DFT results

formula  system  theory  remark  shortest bond length O-Hf [Å]  longest bond length O-Hf [Å]  bond length O-Hf (to the adsorbate) [Å]
hydroxylated monoclinic HfO2(001) surface (7.6 bridging OH/nm²)  surface O atom (bonded to 2 Hf, and to Hf of the adsorbate; level with the adsorbate-free surface's top heavy atom) beside reacted HfCp(NMe2)3 (turned into C11H24HfN3 (with H from the slab, on Hf and O)), θ = 0.95 nm⁻²  r2SCAN+rVV10  other products may be lower  2.11  2.18  2.09